Calculated properties

(10-1)-oriented Na6Be8O11 surface (space group P-1), top layer Na, then Na and O, from the bulk band edges by DFT-r2SCAN => ionization potential (IP) 3.25 eV
(100)-oriented Ba2HgS3 surface (space group Pnma), top layer Ba, then S (out of HgS), Ba, S, Hg (out of HgS) and S by r2SCAN+rVV10 => theoretical energy gap at the surface 1.18 eV
Ba2LaTaO6 (space group C2/m), Ti_Ta center by DFT-HSE06 => (-/2-) charge transition level above the VBM 4.72 eV, (-/2-) charge transition level below the CBM 0.38 eV
(11-26)-oriented BiGeTe3 surface (space group P-31m), top layer Te (out of BiGeTe3), then Ge0.5Te1.5 (out of BiGeTe3), BiGe0.5Te1.5 (out of BiGeTe3), BiGeTe2 (out of BiGeTe3) and BiGeTe3 by r2SCAN+rVV10 => γ_surf 0.29 J/m²
Pb4BiO4(PO4) (space group P-1) by r2SCAN+rVV10 => distance to the convex hull 0.0 meV atom⁻¹, crystal binding energy relative to isolated atoms 4.64 eV/atom, ρ 8.58 g/cc, formation energy with SOC -1.583 eV/atom
(10-10)-oriented hP12-WB2 surface, top layer a half layer of B, then W2B3 by DFT-r2SCAN => tensile surface stress τ averaged over in-plane directions 1.6 N/m
LaAsS3 (space group Pna21), (010) surface, ending in S over 2 S by DFT-r2SCAN => γ_surf 0.56 J/m²
ferroelectric orthorhombic HfO2, F_O-Zr_Hf associate by DFT-r2SCAN => lowest energy found at a separation of 4.8 Å relative to the nearest-neighbor pair (charge state +1) -0.01 eV, lowest energy found at a separation of 4.94 Å relative to the nearest-neighbor pair (charge state +1) 0.00 eV
Ta2VC2 (space group C2/m) by DFT-r2SCAN => density of states at the Fermi level with spin-orbit coupling 0.39 per eV per atom, cohesive energy with SOC 7.62 eV/atom
orthorhombic BeSiN2 (space group Pna21), V_N center, Wyckoff position 4a (0.08, 0.62, 0.37) by r2SCAN with HSE06 band edges => PL FWHM (300 K, hole capture, initial charge 0) 0.70 eV
Ga4SnO7 (space group Pmn21), Sn_i center by r2SCAN with HSE06 band edges (remark: further charges may be stable) => (2+/0) charge transition level above the VBM 2.75 eV, (2+/0) charge transition level below the CBM 1.15 eV
(110)-oriented SrAgZn surface (space group Imm2), top layer Sr, then Ag by DFT-r2SCAN => work function φ 2.46 eV
Zn4P6N12S (space group I-43m), (110) surface, ending in half a plane of P over 2 N, from the bulk band edges by DFT-HSE06 => CBM depth below vacuum 2.02 eV
CaSi(BO3)2 (space group R-3), Al_Si center, in the growth limit that most favours this defect by r2SCAN with HSE06 band edges => formation energy with the Fermi level at midgap -1.17 eV
(0001)-oriented ilmenite-type ZnTiO3 surface (space group R-3), top layer Zn, then 3 O, from the bulk band edges by DFT-HSE06 => CBM depth below vacuum 2.54 eV
(10-10)-oriented FeMoN2 surface (space group P63/mmc), top layer N, then FeMo by DFT-r2SCAN => tensile surface stress τ averaged over in-plane directions 4.0 N/m